crystal, space group, theory, remark, ΔE_f [eV/atom]
Ir1 Nb7, "I4/mmm, #139", GGA-PBEsol, -, -0.22
Ag2 Cd1 Se4 Si1, "Pmn2₁, #31", HSE, -, -0.49
Cu1 Li2 S4 Sb1, "I4̄, #82", HSE, doubtful: it includes the strain energy of another functional's geometry, -0.73
Pt1 Rh1 Sc1 Zn1, "F4̄3m, #216", MS1, -, -0.90
Ag1 Ga5 Te8, "P4̄2m, #111", r²SCAN, -, -0.38
La1 Sn2, "I4₁/amd, #141", r2SCAN+rVV10, -, -0.65
scandium tantalate, "C2/m, #12", optB86b-vdW, doubtful: it includes the strain energy of another functional's geometry, -3.38
MgTlBi, F-43m, HSE, -, -0.15
Ge1 Mg4 Rh2 Sn1, "P6̄m2, #187", LAK, doubtful: it includes the strain energy of another functional's geometry, -0.41
Ni1 Pd1 Re1 Se6, "P312, #149", HSE, doubtful: it includes the strain energy of another functional's geometry, -0.14
Cu1 Mo1 Nb2, "P4/mmm, #123", RPA@r2SCAN, -, 0.02
Ba2 Br5, "Ibam, #72", AM05, doubtful: it includes the strain energy of another functional's geometry, -1.92
Sr2Zn3Al4Si, P-4m2, HSE, doubtful: it includes the strain energy of another functional's geometry, -0.25
Ge1 Ni2 Si1 Ti2, "P4mm, #99", GGA-PBEsol, -, -0.77
HfZr4MoN6, P3m1, WC, doubtful: it includes the strain energy of another functional's geometry, -1.81
Ti4Bi2Sb5As, Amm2, GGA-PBEsol, -, -0.40
Al1 Ca1 Zn1, "F4̄3m, #216", r²SCAN, -, -0.11
Ba4Zn, I4/mmm, GGA-PBEsol, -, -0.05
Li1 Mg2 N1 S1, "P4/mmm, #123", PET-OMat-S (machine-learned potential), -, -0.99
Ag1 Ba1 Bi1, "P6₃/mmc, #194", GGA-PBEsol, -, -0.68
RbAgCdTe2, I-4m2, BLYP, doubtful: it includes the strain energy of another functional's geometry, -0.59
Ag2 La1 P2 Sr1, "P3̄m1, #164", DFT-LDA, doubtful: it includes the strain energy of another functional's geometry, -0.83
Ac1 Ag1 H1 P1, "P4/nmm, #129", HSE, -, -0.84
K1 Rb1 Te1, "F4̄3m, #216", GGA-PBEsol, -, -0.99
Hf3 Mg1 N4, "Pm3̄m, #221", MACE-MPA-0 (machine-learned potential), -, -1.70
Al1 Cu1 Ni1 Zr1, "F4̄3m, #216", mBEEF, -, -0.57
In1 Se3 Y1, "P2₁/m, #11", PET-OMAD-S (machine-learned potential), -, -1.16
Al1 Cu2 Sc1 Se4, "I4̄2m, #121", GGA-PBEsol, -, -0.76
Al2 Cu1 Pd1 Ta2, "C2/m, #12", AM05, -, -0.38
Cu2 Mg1 S3 Si1 Te1, "Cm, #8", PET-OMat-S (machine-learned potential), -, -0.57
Ag1 Ba1 Mg2 Zn1, "I4mm, #107", optPBE-vdW, -, -0.25
Ta2 Ti1 W3, "P2/m, #10", r2SCAN+SOC, -, -0.03